Simulation summary

DFT-PBE gives Ga2PAs (No. 8) a ρ of 4.579 g/cc, a ⟨d_NN⟩ of 2.415 Å, a cell parameter a of 20.66 Å, a lattice constant b of 3.980 Å, a cell parameter along the c axis of 6.885 Å and a conventional unit cell angle β of 109.4 °. DFT-PBE gives InGaAl2N4 (No. 115) a ρ of 5.040 g/cc, a ⟨d_NN⟩ of 1.956 Å, a cell parameter a of 3.244 Å, a cell parameter along the c axis of 9.223 Å and a ⟨d⟩ from the N site to its 4 NNs of 1.994 Å. DFT-PBEsol predicts that L12 Au3Ag (Pm-3m) has a ρ of 17.21 g/cc, a ⟨d_NN⟩ of 2.878 Å, a cell parameter a of 4.070 Å and a ⟨d⟩ from the Ag site to its 12 NNs of 2.878 Å. DFT-PBE gives InSc2N3 (P-3m1) a ρ of 5.675 g/cc, a ⟨d_NN⟩ of 2.273 Å, a cell parameter a of 3.255 Å, a cell parameter along the c axis of 7.870 Å and a ⟨d⟩ from the In site to its 6 NNs of 2.336 Å.